Computed values

Compound & Symmetry & Theory & Computed band gap [eV] \\
\hline
BiBr3 & R-3c & HSE06+D3 & 2.33 \\
HgCs2O2 & I4/mmm, tetragonal & HSE06 & 3.51 \\
BaPO3 & P321, trigonal & HSE06 & 6.47 \\
ZnOsMgH6 & F-43m, cubic & HSE06 & 3.94 \\